Simulation summary

CH3OH adsorbed on the Rh(111) surface precovered with 7.0 × 10^14 Cl atoms/cm², lateral cell area: 1.01 nm²
functional: rev-vdW-DF2
shortest O–Rh bond length between adsorbate and surface: 2.18 Å
largest C-H bond length inside the adsorbate: 1.10 Å
intramolecular C–O bond length of the adsorbed species: 1.45 Å
intramolecular O–H bond length of the adsorbed species: 1.00 Å